DFT results

HSE06 hybrid DFT gives a neutral vacancy on the vanadium sublattice (v_V) (site 2 of 4) in orthorhombic V6WMo (Amm2) (32-atom host supercell, chemical potentials taken from the elemental phases) (remark: doubtful: it includes the strain energy of another functional's geometry) a formation energy E_f of 3.46 eV.
HSE06 hybrid DFT predicts that the (11-20) face of rhombohedral RbNbCl6 (R-3) (9.4 Å thick) has a surface energy of 0.01 J/m2.